{"compound": "BaO6PbTe", "space_group": "P6_322, #182", "method": "HSE06", "calculated band gap [eV]": 3.28}